Calculated properties

Crystal  Symmetry  System  Method  Remark  Surface energy [J/m²]
Mg2Ge  P-62m  (10-10) surface, 6.2 Å film  MACE-MPA-0 (machine-learned potential)  -  0.73
NbW6Mo5(001) slab  Immm  20.1 Å thick film  HSE06  doubtful: it includes the strain energy of another functional's geometry  3.58
Pb2SnSSe2(11-20) slab  P-3m1  4.2 Å thick film  LDA  doubtful: it includes the strain energy of another functional's geometry  0.34
CdInPSe  R3m  (11-20) surface, 4.2 Å film  HSE06  -  0.39
SrCuMnTe3(010) slab  P21/m  8.3 Å thick film  r²SCAN+rVV10  doubtful: it includes the strain energy of another functional's geometry  0.51
ordered GeS0.5Te0.5(110) slab  P21/m  9.9 Å thick film  r2SCAN  -  0.24
Pt2Pd2Sn  C2/m  (100) surface, 9.4 Å film  HSE06  doubtful: it includes the strain energy of another functional's geometry  1.48
Ba2MgO3(001) slab  C2/c  18.7 Å thick film  r2SCAN  -  0.78
Sc2HfNiCu2Al3  Amm2  (010) surface, 6.0 Å film  HSE06  doubtful: it includes the strain energy of another functional's geometry  1.84
Sr2CdO3(001) slab  Immm  10.4 Å thick film  HSE06  -  1.10
RhAl6Ge2(10-10) slab  P-62m  17.5 Å thick film  r²SCAN+SOC  -  0.74
ordered InP0.25As0.75(11-20) slab  R-3m  5.9 Å thick film  HSE06  doubtful: it includes the strain energy of another functional's geometry  0.71